Compound; Symmetry; Method; G-modulus [GPa]; E [GPa]; Poisson's ratio σ; Calculated density [g/cc]; Bulk modulus (K) [GPa]; Universal elastic anisotropy index
As2SeS2; R-3m; r2SCAN+rVV10; 25.7; 63.8; 0.24; 4.57; 34.0; 2.0
CaAg2; Imma; DFT (r2SCAN); 16.9; 46.1; 0.36; 6.15; 54.1; 0.58
HoRu2SiC; Cmcm; DFT (r2SCAN); 83.5; 220; 0.32; 9.14; 197; 0.33
Sc5Co intermetallic; C2/m; DFT (r2SCAN); 38.5; 95.2; 0.24; 3.59; 60.2; 0.31
MoTeSe; R3m; r2SCAN+rVV10; 30.2; 74.2; 0.23; 7.26; 36.3; 3.2
Cs2U3(HPO3)4(PO4)2; C2/m; r2SCAN+U; 13.8; 36.3; 0.32; 4.48; 26.6; 3.2
cobalt palladium oxide CoPdO3; R-3; r2SCAN+U; 69.2; 185; 0.34; 6.74; 188; 0.31
LiZr2(AsO4)3; R-3c; DFT (r2SCAN); 36.6; 93.8; 0.28; 3.71; 66.6; 0.60
CaAg6Ga2 intermetallic; P4/mmm; DFT (r2SCAN); 25.4; 69.1; 0.36; 8.05; 80.0; 1.5
calcium gallium phosphide Ca3GaP3; Pnma; DFT (r2SCAN); 35.6; 87.7; 0.23; 2.95; 53.8; 0.16
Pr3Sb5O12; I-43m; DFT (r2SCAN); 41.0; 101; 0.23; 5.92; 61.6; 0.04
AgTeO4; Pca21; DFT (r2SCAN); 54.6; 140; 0.28; 6.80; 104; 2.0